1. TiF4* dissociation to TiF3* and F* on CH3-precovered (8.8 nm⁻²), Si-terminated C54-TiSi2(111), 1.36 nm² surface supercell: rev-vdW-DF2 (remark: the surface itself rearranges; the layer rearranges into a higher form than its reference, and a lower one may exist; may include a further rebuilding of the surface; DFT didn't follow the whole path) stretched Ti-F bond length in the TS geometry (bond breaking) 2.79 Å, abs(ν_imag) at the TS, rigid slab 14 cm⁻¹, Bader charge on the adsorbate in the transition state (net) -0.74 e, zero-point energy correction to the forward activation energy 0.00 eV